First-principles data

Compound; Space group; Functional; Other spins edge below the valence band top [eV]; Other spins edge above the conduction band bottom [eV]
InCrF6; R-3; r2SCAN+U; 2.25; 0.75
CsFePO₄·6H₂O; Imm2; r2SCAN+U; 1.51; 0.08
C11H9CuN2O6P; P-1; r2SCAN+rVV10; 0.34; 0.25
Co1 Cu1 F6 Fe1; P4₂nm; r2SCAN+U; 1.03; 2.40